r2SCAN gives germanium replacing carbon (GeC) in TiC [No. 225] (rich limits from the elemental reference phases or the onset of spontaneous vacancy formation, neglecting secondary compound phases) (remark: not checked against measurements) a Ge impurity formation energy in the Ti-rich limit, referenced to bulk Ge of 2.96 eV and a Ge impurity formation energy in the C-rich limit, referenced to bulk Ge of 3.76 eV.
r2SCAN+rVV10 on r2SCAN geometries predicts that an extra Zn atom in amorphous La2O3 (charge +2, Fermi level at mid-gap, mean over cells' lowest sites) (remark: not checked against measurements; a learned potential made the glass; the glass settled further in some cells) has an E_sol (ref. bulk Zn) of -0.53 eV and a solution energy with a gas-phase Zn atom as reference of -2.21 eV.
r2SCAN+rVV10 on rescaled r2SCAN geometries predicts that a sulfur interstitial (S_i) in IrO2 [No. 136] (minimum-energy S_O kick-out configuration, S adjacent to 1 O, O host atoms displaced from lattice sites, S delivered from H2S with release of H2) (remark: not checked against measurements) has a solution energy without ZPE correction of 4.32 eV and an energy of solution corrected for zero-point vibrations using r2SCAN frequencies of 4.28 eV.
PBEsol on rescaled r2SCAN geometries gives S trapped at a vacancy of Ni in Ni2Al3 [P-3m1] (S next to 7 Al, including the vacancy's formation, S taken from S2 gas, removed Ni referred to the pure element) (remark: not checked against measurements) a solution energy without ZPE correction of 1.09 eV and an energy of solution corrected for zero-point vibrations using r2SCAN frequencies of 1.11 eV.
DD-PBE0 on r2SCAN geometries gives hafnium interstitial in hydrogenated silicon nitride glass (SiN:H), 20 at.% hydrogen (charge q = +3, E_F − E_VBM = E_g/2, mean of the per-cell minimum-energy sites) (remark: not checked against measurements; the glass is a bond-switching model; the guest binds to a flaw of the glass in some cells) a solution energy with a gas-phase Hf atom as reference of -3.80 eV.
optB86b-vdW on r2SCAN geometries gives tin replacing zirconium (SnZr) in ZrB2 [No. 191] (rich limits from the elemental reference phases or the onset of spontaneous vacancy formation, neglecting secondary compound phases) (remark: not checked against measurements; may not be converged with the cell's size) a Sn impurity formation energy in the Zr-rich limit, referenced to bulk Sn of 6.54 eV and a Sn impurity formation energy in the B-rich limit, referenced to bulk Sn of 3.38 eV.
optB86b-vdW on r2SCAN geometries predicts that calcium replacing molybdenum (CaMo) in Mo2C [No. 60] (remark: not checked against measurements) has a Ca impurity formation energy, referenced to bulk Ca and bulk Mo of 1.61 eV.
optB86b-vdW on r2SCAN geometries predicts that Rh on Ni's site in Ni3Si [Pm-3m] (rich limits set by the pure elements or spontaneous vacancies, ignoring other compounds) (remark: not checked against measurements) has a Rh impurity formation energy in the Ni-rich limit, referenced to bulk Rh of 0.25 eV and a Rh impurity formation energy in the Si-rich limit, referenced to bulk Rh of -0.36 eV.
optB86b-vdW on r2SCAN geometries gives a beryllium interstitial (Be_i) in NbN [No. 187] (remark: not checked against measurements) a dissolution energy of Be, referenced to bulk Be of 2.12 eV.
PBEsol on r2SCAN geometries gives Rh interstitial in a-GeSe (charge q = +3, E_F − E_VBM = E_g/2, mean of the per-cell minimum-energy sites) (remark: not checked against measurements; a learned potential made the glass) an E_sol (ref. bulk Rh) of -0.10 eV and a solution energy with a gas-phase Rh atom as reference of -6.77 eV.
RPBE on r2SCAN geometries predicts that zinc replacing gold (ZnAu) in AuAl2 [No. 225] (remark: not checked against measurements) has a Zn impurity formation energy, referenced to bulk Zn and bulk Au of 1.46 eV.
r2SCAN+rVV10 on rescaled r2SCAN geometries gives a bromine interstitial (Br_i) in Ti2N [No. 136] (energetically most favorable site, gaseous Br2 as the Br reservoir) (remark: not checked against measurements) a solution energy without ZPE correction of 3.65 eV and an energy of solution corrected for zero-point vibrations using r2SCAN frequencies of 3.68 eV.
optB86b-vdW on r2SCAN geometries predicts that Cd on N's site in VN [P-6m2] (remark: not checked against measurements; a structure wasn't relaxed in its final electronic state) has a solution energy of Cd relative to bulk Cd and N2 of 13.00 eV.
r2SCAN gives Fe on Zr's site in ZrN [Fm-3m] (rich limits set by the pure elements or spontaneous vacancies, ignoring other compounds) (remark: not checked against measurements) a Fe impurity formation energy in the Zr-rich limit, referenced to bulk Fe of 3.16 eV and a Fe impurity formation energy in the N-rich limit, referenced to bulk Fe of 0.94 eV.
PBEsol on r2SCAN geometries gives an interstitial Ag solute atom in hydrogenated amorphous silicon carbonitride SiCN:H (21% H) (charge q = +1, E_F − E_VBM = E_g/2, mean of the per-cell minimum-energy sites) (remark: not checked against measurements; the glass is a bond-switching model; the guest binds to a flaw of the glass in some cells; the glass settled further in some cells) an E_sol (ref. bulk Ag) of 1.59 eV and a solution energy with a gas-phase Ag atom as reference of -1.50 eV.
r2SCAN gives V interstitial in a-MoN (optimized from starting points in the largest free-volume pockets, avg. over sites) (remark: not checked against measurements; a learned potential made the glass) an E_sol (ref. bulk V) of -1.13 eV.